α-cristobalite SiO2(101) with 4.9 single silanols per nm², Ta atom (bonded to 5 Cl, and to O of the surface) of intact adsorbed TaCl5, coverage 0.61 per nm² | r²SCAN+rVV10 | minimum Ta–Cl bond length: 2.25 Å | longest Ta–Cl bond: 2.36 Å | adsorbate–substrate bond distance d(Ta–O): 2.27 Å | height relative to the topmost heavy atom of the surface before adsorption: 1.9 Å
fully strained (unrelaxed in-plane) epitaxial Fe layer on Rh(110) | r²SCAN+rVV10 (remark: this method missed its lab check on wetting; the slab's magnetism may be an artefact) | differential formation energy per atom of monolayer 1, unstrained bulk metal reference (wetting if negative): -0.47 eV | ΔEf (ML 2) per atom vs. unstrained bulk metal: 0.28 eV | ΔEf (ML 3) per atom vs. unstrained bulk metal: -0.03 eV | change in surface energy on adding the first monolayer, relative to the bulk metal: -0.74 J m⁻² | binding energy per atom of the first monolayer relative to free atoms (positive = bound): 5.35 eV | first-monolayer subsurface energy relative to the surface overlayer, per atom (negative if burial is favoured): 0.13 eV
reaction Mo((CH3)3CN)2(N(CH3)2)2* → Mo((CH3)3CN)2(CH3NCH2)(N(CH3)2)* + H* on Mo(110) precovered with 11.4 Si per nm², simulation cell of 1.75 nm² in the surface plane | harmonic transition-state theory on RPBE//rev-vdW-DF2 (remark: the surface itself rearranges; the barrier may be too high, as the path starts above the reactants' lowest state; may be too fast, as any rise to the separated fragments isn't counted; the reactant is unbound in this method, so this means little) | log₁₀ of the forward rate constant kf (s⁻¹) at 200 °C: 3.2 | log₁₀ of the forward rate constant kf (s⁻¹) at 300 °C: 5.0 | log₁₀ of the forward rate constant kf (s⁻¹) at 400 °C: 6.3
IGZO (P2/m, #10), Hf substitutional on In complexed with the O self-interstitial, Ga and Zn ordered in rows, charge +2, spin 1/2, on the In site with 6 O at a mean 2.19 Å, about Cs symmetry, nucleus: O with 1 O at 1.32 Å and 2 In at 2.26 to 2.27 Å, part of the defect, 1.32 Å from the atom with the most spin | HSE06 | PAW-sphere p spin population of the atom: 0.322 electrons
O–Pt pair (neutral atoms, isolated), lowest-energy state found, with respect to the isolated atoms | scalar-relativistic r²SCAN (remark: not checked against measurements; lacks spin-orbit coupling, which matters here) | E_int at R = 1.4 Å: -0.563 eV | E_int at R = 1.5 Å: -3.235 eV
reaction of [TaO(OH)3(H2O)2] with C2H2O4 in water to give [Ta(C2O4)(OH)3(H2O)] and 2 H2O, ligand, in any protonation state: oxalate | ωB97M-V/C-PCM//B3LYP-D4 with no outer waters (remark: not checked against measurements, and ωB97M-V/SMD's mean absolute error on binding constants is 8.1 log units) | log10 equilibrium constant (25 °C): 13.9
Pca2_1 HfO2 (010) slab in vacuum (6 cation layers), polar c axis, 1×2 supercell, clean surfaces | LDA on r²SCAN+rVV10 geometries (remark: not checked against measurements) | γ_surf (mean of both faces): 2.1 J m⁻² | total energy relative to the bulk m-phase (P21/c): 632.4 meV per cation | ΔE_bulk of the parent phase relative to the m-phase (P21/c): 48.6 meV per cation | magnitude of the vacuum-level step across the film: 0.00 eV
short-circuited capacitor of tetragonal P4mm PbTiO3(001) with Rh-terminated RhAl(001) electrodes, 16 cation planes thick, ending in TiO2 below and PbO above, CsCl-type RhAl strained to fit the film, abrupt single-domain model | TASK on r²SCAN+rVV10 geometries (remark: not checked against measurements; the electrode is strained by up to 7.8%; carriers spilled into the film in r2SCAN+rVV10, so barriers and fields reflect a pinned band edge, not the interface; such voltages were far off in lab checks, mostly with the wrong sign) | built-in bias Vbi (TE minus BE electron barrier, D = 0): 0.56 V
cleavage of the Sn–O bond in the tin-oxo resist model cluster Sn(OH)3-OSn(OH)2CH3 by aqueous H3PO4, 3 additional explicit waters, etchant concentration 1 mol/L, via initial coordination of the entering group to the metal | ωB97M-V/SMD//B3LYP-D4 (remark: this method missed its lab check; rough, as its top isn't a saddle; the metal has fewer neighbors than in many solids, so may react far more easily than its film; the metal may hold too few waters; ωB97M-V's barriers on metals are below measured ones; forms with a further bridge, which can be much lower, were left out) | ΔG‡ component at 25 °C from the electronic energy in vacuum: 8.3 kJ/mol | ΔΔG‡_solv (continuum model, 25 °C): 40.2 kJ/mol | ΔZPVE term in ΔG‡ (25 °C): 3.1 kJ/mol | thermal correction to ΔH‡ at 25 °C (ZPE not included): -1.2 kJ/mol | activation entropy term −TΔS‡ at 25 °C: 1.7 kJ/mol
LaNi2Si2 (I4/mmm), r2SCAN structure | PBEsol | G/A (ballistic) across (001): 0.657 ×10¹⁵ S/m² | G/A (ballistic) across (100): 0.632 ×10¹⁵ S/m² | G/A (ballistic) across (110): 0.603 ×10¹⁵ S/m² | G/A (ballistic) across (101): 0.672 ×10¹⁵ S/m² | G/A (ballistic) across (111): 0.633 ×10¹⁵ S/m²
ion-pair production in the gas phase (e + CHF=CF → C2F2⁺ + H⁻ + e), parent molecule: 1,2-difluorovinyl radical | ωB97M-V//ωB97X-D3(BJ) (remark: not checked against measurements) | thermochemical threshold at 0 K: 12.78 eV
Pca2_1 Hf0.5Zr0.5O2 (010) slab in vacuum (3 cation layers), P ∥ c, alternating Hf/Zr planes, unpassivated | r²SCAN+rVV10 (remark: not checked against measurements; it may have no barrier to the lower form; only metastable) | interlayer spacing between cation layers 1 and 2 (numbered from the surface with the higher vacuum level): 2.712 Å | interlayer spacing between cation layers 2 and 3 (numbered from the surface with the higher vacuum level): 2.269 Å
bare Rh(111) slab, C atom (in C4H13NSi2; bonded to 3 H and Si; one of 4 alike) of reacted SiMe3(NHSiMe3) (split into C4H13NSi2 (on Rh) and 2 × CH3 (on Rh)), adsorption density 1.01 nm⁻² | r²SCAN on r²SCAN+rVV10 geometries (remark: other products may be lower) | net Bader charge of the carbon atom in the ground state: -0.81 e | initial-state ΔBE(C 1s) range across like atoms (max − min): 0.31 eV
cobalt (P63/mmc, #194), cleavage along a (0001) plane doped with Mg at Co sites, 4.78 Mg atoms/nm² (1 per 4 primitive surface cells), charge-neutral supercell, cleaved between atomic layers 1.98 Å apart | r²SCAN on rescaled PBEsol geometries (remark: not checked against measurements) | change in rigid work of separation per Mg atom relative to the pure crystal: -0.65 eV | maximum traction under rigid separation (estimated at the PBEsol peak-traction opening): 30.7 GPa | relative change in cohesive strength vs. the pure crystal (estimated at the separation where the PBEsol traction peaks): -11.5 %
silicon, substitutional Sb | r²SCAN (remark: may be far off, from a poor partition) | net atomic charge of Sb from Bader analysis, defect charge state +1: -0.41 e
a-InGaO (In:Ga = 3:1), Ga atom (bonded to 4 O; 3.73 Å from the defect) at interstitial H (charge -1; as H on metal; nearest metals In at 1.8 Å, In at 2.0 Å, Ga at 2.8 Å, In at 3.0 Å and Ga at 3.7 Å) | HSE06 on r²SCAN geometries (remark: such values missed their lab check; a learned potential made the glass; usually not the lowest form at this charge) | ⁷¹Ga NMR quadrupolar coupling parameter C_Q: -15.4 MHz